{"formula": "monoclinic Li2HgHF6", "sg": "C2/m, #12", "case": "neutral Li_i, 30 atoms per supercell", "xc": "LDA", "average DOS within approximately ±0.4 eV of the Fermi level [states/eV per atom]": 0.205}
{"formula": "monoclinic TiVSn2S8 (titanium vanadium tin sulfide)", "sg": "P2/m, #10", "xc": "HSE06+D3(BJ)", "largest atomic spin magnetic moment [Bohr magnetons]": 1.039}
{"formula": "orthorhombic Mg5AuZn2 intermetallic", "sg": "Fmmm, #69", "case": "neutral Au_i, 32-atom cell, chemical potentials of the pure elements", "xc": "r2SCAN+SOC", "remark": "doubtful: it includes the strain energy of another functional's geometry", "energy of formation [eV]": 0.01}
{"formula": "Ag2CO3", "sg": "P21/m", "xc": "HSE12s", "calculated width of the largest electronic gap close to EF [eV]": 2.114, "calculated energy of the lowest unoccupied state relative to the highest occupied state [eV]": 2.114, "measured": "band gap = 2.5 eV (monoclinic)"}
{"formula": "tetragonal TaGa2Al intermetallic", "sg": "I4/mmm, #139", "case": "(1 0 0) surface, 3.8 Å slab", "xc": "HSE06", "remark": "doubtful", "average DOS within approximately ±0.2 eV of the Fermi level [states/eV per atom]": 0.738}
{"formula": "rhombohedral SrCa3Hf4Sb8 (strontium calcium hafnium antimonide)", "sg": "R-3m, #166", "xc": "PBEsol", "formation enthalpy [eV/atom]": -0.74}
{"formula": "Ni2Sn2Sb", "sg": "P21/m", "xc": "PET-OMat-S (machine-learned potential)", "lowest zone-centre optic mode frequency (negative when imaginary) [cm^-1]": 55.51}
{"formula": "trigonal La3RhAg2In3 intermetallic", "sg": "P31m, #157", "case": "Sn_In, 1 of 9 replaced", "xc": "optB88-vdW", "remark": "doubtful: it includes the strain energy of another functional's geometry", "energy of substitution [eV]": -0.44}
{"formula": "TiSe2O6", "sg": "R3", "case": "V substituting for Ti, 1 in 4", "xc": "PBEsol+SOC", "total magnetic moment per cell [Bohr magnetons]": 0.999, "largest atomic spin magnetic moment [Bohr magnetons]": 0.917, "maximum magnitude of the site-projected orbital moment [Bohr magnetons]": 0.212}
{"formula": "orthorhombic UPb2 intermetallic", "sg": "Cmmm, #65", "case": "(1 0 0) surface, 6.7 Å slab", "xc": "LDA", "calculated band gap [eV]": 0.00}
{"formula": "(0001)-oriented hexagonal tricopper silicide surface", "sg": "P63/mmc, #194", "case": "10.2 Å slab", "xc": "BEEF-vdW", "remark": "doubtful: it includes the strain energy of another functional's geometry", "surface energy [J/m^2]": 1.02}
{"formula": "rhombohedral cesium hexafluoroiodate(V)", "sg": "R-3, #148", "xc": "HLE16", "remark": "doubtful", "effective mass of electrons [m_0]": 5.84}
{"formula": "monoclinic Sc2In3AlN6 (scandium indium aluminum nitride)", "sg": "P2/m, #10", "case": "P_N (next to 2 Al, 3 In and 1 Sc), 1 of 12 replaced", "xc": "WC", "remark": "doubtful: it includes the strain energy of another functional's geometry", "energy of substitution [eV]": 2.76}
{"formula": "Nb8Rh", "sg": "I4/mmm", "case": "(110) surface, 13.7 Å film", "xc": "r2SCAN+rVV10", "surface energy [J/m^2]": 2.81}
{"formula": "WMoS3Se", "sg": "Pm", "case": "sheet, 1 layer", "xc": "r2SCAN+rVV10", "remark": "doubtful", "electron affinity (EA) [eV]": 4.20}
{"formula": "AgGa2AsSe2", "sg": "I-4m2", "case": "(100) surface, 8.0 Å film", "xc": "WC", "remark": "doubtful: it includes the strain energy of another functional's geometry", "surface energy [J/m^2]": 0.50}